Relaxed structures from a DFT study of HCO adsorbed on Ir(211) precovered with 1.8 CH2CHCH2 per nm²

They can include metastable forms and reference structures, such as a clean host or a free molecule. Learned potentials proposed many of the starting structures, and made any amorphous part.

A slab (C7H11Ir72O), relaxed in rev-vdW-DF2 with the first 36 atoms held:
91
Lattice="10.5678 0 0 -2.1136 10.3543 0 0 0 25" pbc="T T F"
Ir 9.511 0.863 6
Ir 7.397 2.589 6
Ir 5.284 4.314 6
Ir 3.17 6.04 6
Ir 1.057 7.766 6
Ir -1.057 9.492 6
Ir 3.523 0 6.788
Ir 1.409 1.726 6.788
Ir -0.705 3.451 6.788
Ir 7.75 5.177 6.788
Ir 5.636 6.903 6.788
Ir 3.523 8.629 6.788
Ir 5.988 0.863 7.575
Ir 3.875 2.589 7.575
Ir 1.761 4.314 7.575
Ir -0.352 6.04 7.575
Ir 8.102 7.766 7.575
Ir 5.988 9.492 7.575
Ir 0 0 8.363
Ir 8.454 1.726 8.363
Ir 6.341 3.451 8.363
Ir 4.227 5.177 8.363
Ir 2.114 6.903 8.363
Ir 0 8.629 8.363
Ir 2.466 0.863 9.151
Ir 0.352 2.589 9.151
Ir 8.806 4.314 9.151
Ir 6.693 6.04 9.151
Ir 4.579 7.766 9.151
Ir 2.466 9.492 9.151
Ir 7.045 0 9.938
Ir 4.932 1.726 9.938
Ir 2.818 3.451 9.938
Ir 0.705 5.177 9.938
Ir -1.409 6.903 9.938
Ir 7.045 8.629 9.938
Ir 9.494 0.839 10.718
Ir 7.383 2.564 10.714
Ir 5.269 4.291 10.711
Ir 3.151 6.019 10.714
Ir 1.04 7.748 10.719
Ir -1.071 9.474 10.715
Ir 1.393 1.707 11.463
Ir 9.851 3.437 11.46
Ir 7.738 5.158 11.459
Ir 5.621 6.885 11.463
Ir 3.512 8.61 11.459
Ir 1.399 10.341 11.456
Ir 6.006 0.868 12.273
Ir 3.88 2.617 12.301
Ir 1.763 4.331 12.284
Ir -0.329 6.046 12.288
Ir 8.108 7.785 12.267
Ir 5.991 9.501 12.326
Ir 0.011 0.009 13.13
Ir 8.463 1.738 13.121
Ir 6.352 3.459 13.12
Ir 4.23 5.182 13.114
Ir 2.124 6.915 13.128
Ir 0.005 8.637 13.136
Ir 2.468 0.851 13.781
Ir 0.332 2.575 13.773
Ir 8.797 4.29 13.775
Ir 6.673 6.013 13.769
Ir 4.564 7.736 13.771
Ir 2.453 9.473 13.771
Ir 4.89 1.638 14.54
Ir 6.998 8.566 14.53
Ir 2.776 3.378 14.554
Ir 0.627 5.145 14.567
Ir 9.083 6.863 14.57
Ir 4.902 10.309 14.58
C 8.658 7.518 16.343
C 6.94 1.182 16.442
H 7.882 1.742 16.421
H 3.873 4.987 16.413
H 1.931 6.624 16.409
C 5.697 1.968 16.453
C 3.178 4.138 16.472
C 1.223 5.789 16.484
O 7.662 8.301 16.52
H 5.853 3.046 16.587
C 1.774 4.464 16.609
C 4.87 10.14 16.731
H 1.13 3.693 17.039
H 4.931 1.575 17.143
H 3.533 3.324 17.11
H 0.345 6.002 17.099
H 3.955 9.642 17.065
H 5.796 9.707 17.112
H -1.32 7.301 17.26

A slab (C7H11Ir72O), relaxed in rev-vdW-DF2 with the first 36 atoms held:
91
Lattice="10.5678 0 0 -2.1136 10.3543 0 0 0 25" pbc="T T F"
Ir 9.511 0.863 6
Ir 7.397 2.589 6
Ir 5.284 4.314 6
Ir 3.17 6.04 6
Ir 1.057 7.766 6
Ir -1.057 9.492 6
Ir 3.523 0 6.788
Ir 1.409 1.726 6.788
Ir -0.705 3.451 6.788
Ir 7.75 5.177 6.788
Ir 5.636 6.903 6.788
Ir 3.523 8.629 6.788
Ir 5.988 0.863 7.575
Ir 3.875 2.589 7.575
Ir 1.761 4.314 7.575
Ir -0.352 6.04 7.575
Ir 8.102 7.766 7.575
Ir 5.988 9.492 7.575
Ir 0 0 8.363
Ir 8.454 1.726 8.363
Ir 6.341 3.451 8.363
Ir 4.227 5.177 8.363
Ir 2.114 6.903 8.363
Ir 0 8.629 8.363
Ir 2.466 0.863 9.151
Ir 0.352 2.589 9.151
Ir 8.806 4.314 9.151
Ir 6.693 6.04 9.151
Ir 4.579 7.766 9.151
Ir 2.466 9.492 9.151
Ir 7.045 0 9.938
Ir 4.932 1.726 9.938
Ir 2.818 3.451 9.938
Ir 0.705 5.177 9.938
Ir -1.409 6.903 9.938
Ir 7.045 8.629 9.938
Ir 9.491 0.841 10.72
Ir 7.38 2.567 10.715
Ir 5.269 4.299 10.719
Ir 3.157 6.023 10.713
Ir 1.04 7.741 10.712
Ir -1.076 9.47 10.716
Ir 1.395 1.706 11.461
Ir 9.852 3.437 11.459
Ir 7.735 5.16 11.456
Ir 5.624 6.891 11.46
Ir 3.512 8.611 11.461
Ir 1.392 10.338 11.458
Ir 5.996 0.875 12.276
Ir 3.89 2.607 12.267
Ir 1.769 4.326 12.261
Ir -0.345 6.052 12.32
Ir 8.114 7.778 12.283
Ir 5.991 9.506 12.334
Ir 0.007 0.017 13.114
Ir 8.456 1.744 13.129
Ir 6.351 3.457 13.127
Ir 4.223 5.174 13.136
Ir 2.127 6.911 13.127
Ir 0.01 8.638 13.113
Ir 2.465 0.849 13.777
Ir 0.329 2.567 13.77
Ir 8.791 4.3 13.774
Ir 6.673 6.025 13.772
Ir 4.568 7.729 13.778
Ir 2.441 9.472 13.766
Ir 4.865 1.65 14.53
Ir 0.661 5.127 14.534
Ir 2.743 3.406 14.572
Ir 9.135 6.822 14.566
Ir 7.008 8.58 14.556
Ir 4.857 10.302 14.587
H -1.953 9.985 16.211
C 2.341 4.08 16.341
H -0.097 8.318 16.362
C 7.852 9.213 16.38
C 6.764 1.033 16.522
C 5.634 1.984 16.454
O 1.36 4.883 16.519
C -0.823 7.503 16.469
H 5.929 3.037 16.553
C 8.358 7.87 16.6
H 7.765 1.447 16.692
C 4.437 9.986 16.68
H 3.413 9.629 16.832
H 4.799 1.733 17.13
H -0.468 6.662 17.072
H 7.691 7.157 17.091
H 7.063 9.543 17.062
H 5.196 9.364 17.154
H 2.936 3.85 17.25

A slab (C7H11Ir72O), relaxed in rev-vdW-DF2 with the first 36 atoms held:
91
Lattice="10.5678 0 0 -2.1136 10.3543 0 0 0 25" pbc="T T F"
Ir 9.511 0.863 6
Ir 7.397 2.589 6
Ir 5.284 4.314 6
Ir 3.17 6.04 6
Ir 1.057 7.766 6
Ir -1.057 9.492 6
Ir 3.523 0 6.788
Ir 1.409 1.726 6.788
Ir -0.705 3.451 6.788
Ir 7.75 5.177 6.788
Ir 5.636 6.903 6.788
Ir 3.523 8.629 6.788
Ir 5.988 0.863 7.575
Ir 3.875 2.589 7.575
Ir 1.761 4.314 7.575
Ir -0.352 6.04 7.575
Ir 8.102 7.766 7.575
Ir 5.988 9.492 7.575
Ir 0 0 8.363
Ir 8.454 1.726 8.363
Ir 6.341 3.451 8.363
Ir 4.227 5.177 8.363
Ir 2.114 6.903 8.363
Ir 0 8.629 8.363
Ir 2.466 0.863 9.151
Ir 0.352 2.589 9.151
Ir 8.806 4.314 9.151
Ir 6.693 6.04 9.151
Ir 4.579 7.766 9.151
Ir 2.466 9.492 9.151
Ir 7.045 0 9.938
Ir 4.932 1.726 9.938
Ir 2.818 3.451 9.938
Ir 0.705 5.177 9.938
Ir -1.409 6.903 9.938
Ir 7.045 8.629 9.938
Ir 9.497 0.839 10.715
Ir 7.383 2.569 10.708
Ir 5.263 4.295 10.714
Ir 3.153 6.022 10.726
Ir 1.043 7.748 10.719
Ir -1.075 9.469 10.718
Ir 1.393 1.715 11.462
Ir 9.855 3.432 11.463
Ir 7.733 5.159 11.462
Ir 5.627 6.888 11.458
Ir 3.509 8.614 11.457
Ir 1.394 10.337 11.461
Ir 6.009 0.885 12.28
Ir 3.875 2.604 12.275
Ir 1.783 4.314 12.301
Ir -0.343 6.059 12.272
Ir 8.105 7.776 12.325
Ir 6.002 9.497 12.274
Ir 0.009 0.012 13.124
Ir 8.457 1.733 13.118
Ir 6.341 3.454 13.113
Ir 4.241 5.189 13.134
Ir 2.12 6.907 13.141
Ir 0.012 8.645 13.129
Ir 2.443 0.856 13.777
Ir 0.33 2.562 13.777
Ir 8.782 4.289 13.77
Ir 6.676 6.012 13.771
Ir 4.569 7.745 13.774
Ir 2.469 9.494 13.78
Ir 4.859 1.653 14.532
Ir 9.109 6.846 14.53
Ir 4.876 10.269 14.542
Ir 2.777 3.42 14.589
Ir 0.616 5.138 14.572
Ir 7.018 8.583 14.583
C 0.19 5.801 16.344
H 9.892 0.118 16.382
C 4.063 3.504 16.449
H 4.421 4.539 16.432
C 6.869 9.864 16.444
C 7.707 0.237 16.484
C 5.085 2.449 16.456
O -0.798 6.594 16.519
H 7.817 1.316 16.649
H 6.109 2.824 16.576
C 2.685 3.264 16.732
C 7.005 8.473 16.734
H 2.38 2.26 17.046
H 4.871 1.611 17.139
H 6.128 7.923 17.09
H 7.962 8.106 17.107
H 2.098 4.072 17.166
H 4.837 10.148 17.151
H 0.773 5.58 17.265

A slab (C7H11Ir72O), relaxed in rev-vdW-DF2 with the first 36 atoms held:
91
Lattice="10.5678 0 0 -2.1136 10.3543 0 0 0 25" pbc="T T F"
Ir 9.511 0.863 6
Ir 7.397 2.589 6
Ir 5.284 4.314 6
Ir 3.17 6.04 6
Ir 1.057 7.766 6
Ir -1.057 9.492 6
Ir 3.523 0 6.788
Ir 1.409 1.726 6.788
Ir -0.705 3.451 6.788
Ir 7.75 5.177 6.788
Ir 5.636 6.903 6.788
Ir 3.523 8.629 6.788
Ir 5.988 0.863 7.575
Ir 3.875 2.589 7.575
Ir 1.761 4.314 7.575
Ir -0.352 6.04 7.575
Ir 8.102 7.766 7.575
Ir 5.988 9.492 7.575
Ir 0 0 8.363
Ir 8.454 1.726 8.363
Ir 6.341 3.451 8.363
Ir 4.227 5.177 8.363
Ir 2.114 6.903 8.363
Ir 0 8.629 8.363
Ir 2.466 0.863 9.151
Ir 0.352 2.589 9.151
Ir 8.806 4.314 9.151
Ir 6.693 6.04 9.151
Ir 4.579 7.766 9.151
Ir 2.466 9.492 9.151
Ir 7.045 0 9.938
Ir 4.932 1.726 9.938
Ir 2.818 3.451 9.938
Ir 0.705 5.177 9.938
Ir -1.409 6.903 9.938
Ir 7.045 8.629 9.938
Ir 9.494 0.843 10.711
Ir 7.375 2.569 10.713
Ir 5.266 4.297 10.726
Ir 3.157 6.022 10.715
Ir 1.038 7.743 10.713
Ir -1.073 9.469 10.715
Ir 1.399 1.709 11.465
Ir 9.847 3.432 11.46
Ir 7.737 5.165 11.456
Ir 5.621 6.887 11.459
Ir 3.507 8.615 11.458
Ir 1.39 10.343 11.463
Ir 5.987 0.881 12.274
Ir 3.896 2.587 12.301
Ir 1.772 4.329 12.266
Ir -0.344 6.052 12.317
Ir 8.117 7.772 12.281
Ir 6.017 9.502 12.299
Ir 0.004 0.011 13.12
Ir 8.453 1.738 13.116
Ir 6.354 3.463 13.132
Ir 4.225 5.179 13.139
Ir 2.128 6.918 13.123
Ir 0.011 8.638 13.118
Ir 2.442 0.839 13.777
Ir 0.324 2.568 13.771
Ir 8.788 4.303 13.772
Ir 6.67 6.019 13.768
Ir 4.567 7.764 13.78
Ir 2.445 9.483 13.774
Ir 0.654 5.134 14.528
Ir 4.855 10.292 14.533
Ir 4.891 1.693 14.586
Ir 2.723 3.415 14.572
Ir 9.132 6.834 14.567
Ir 6.977 8.564 14.553
C 2.3 4.088 16.34
C 7.165 0.772 16.446
H -0.21 8.427 16.374
C 6.118 1.805 16.457
H 6.446 2.85 16.479
O 1.319 4.889 16.518
C -0.841 7.536 16.476
C 7.643 9.021 16.491
H 8.3 9.902 16.462
H 8.183 1.163 16.567
C 8.313 7.737 16.621
C 4.748 1.51 16.726
H 4.478 0.489 17.017
H -0.383 6.721 17.043
H 7.726 6.921 17.052
H 6.771 9.155 17.139
H 4.85 10.288 17.133
H 4.121 2.285 17.161
H 2.885 3.864 17.26
